Calculations on V<sub>2</sub>MoSi (vanadium molybdenum silicide) (space group No. 40) with GGA-PBEsol yield a bulk modulus of 231 GPa.
Calculations on WSb2S (space group C2/m) with GGA-PBEsol yield a bulk modulus of 57 GPa.
Calculations on PtPd<sub>3</sub>Ag<sub>2</sub> intermetallic (space group No. 11) with GGA-PBEsol yield a bulk modulus of 185 GPa.
With GAM, we obtain for RbNaMg<sub>2</sub>Bi<sub>2</sub> intermetallic (space group No. 99) a bulk modulus of 14 GPa.
With Stillinger-Weber (force field), we obtain for Cd<sub>6</sub>Te<sub>3</sub>S<sub>2</sub>Se (space group No. 8) a bulk modulus of 49 GPa.
Calculations on Ca<sub>2</sub>MgS<sub>3</sub> (calcium magnesium sulfide) (space group No. 71) with GGA-PBEsol yield a bulk modulus of 66 GPa.
Calculations on KMgAgSe<sub>2</sub> (potassium magnesium silver selenide) (space group No. 13) with PET-OMat-S (machine-learned potential) yield a bulk modulus of 16 GPa.
Calculations on CsRbK<sub>2</sub>Pt<sub>2</sub>Te<sub>4</sub> (space group No. 5) with r²SCAN yield a bulk modulus of 24 GPa.
Calculations on Mg<sub>3</sub>HfTi<sub>2</sub>N<sub>6</sub> (magnesium hafnium titanium nitride) (space group No. 12) with GGA-PBEsol yield a bulk modulus of 205 GPa.
Calculations on C<sub>2</sub>InSiTi<sub>4</sub> (space group P-6m2, hexagonal) with SevenNet-0 (machine-learned potential) yield a bulk modulus of 147 GPa.
Calculations on Ca<sub>6</sub>SeTe<sub>4</sub>S (space group No. 12) with GGA-PBEsol yield a bulk modulus of 45 GPa.
With SevenNet-0 (machine-learned potential), we obtain for NbW<sub>3</sub>CoNi<sub>3</sub>Ge<sub>4</sub> (space group No. 6) a bulk modulus of 217 GPa.
Calculations on CoPtNiCuAl4 (space group I4mm) with MACE-MPA-0 (machine-learned potential) yield a bulk modulus of 165 GPa.
Calculations on Ni<sub>3</sub>Cu<sub>4</sub> intermetallic (space group No. 12) with PET-OMat-S (machine-learned potential) yield a bulk modulus of 172 GPa.
With GGA-PBEsol, we obtain for Hf<sub>2</sub>Zr<sub>2</sub>Nb<sub>3</sub>N<sub>7</sub> (hafnium zirconium niobium nitride) (space group No. 12) a bulk modulus of 292 GPa.
Calculations on Co<sub>2</sub>ZnAl<sub>3</sub> intermetallic (space group No. 123) with SevenNet-0 (machine-learned potential) (remark: doubtful: it relaxed to a cell whose proportions differ from the given one's by over 8%) yield a bulk modulus of 126 GPa.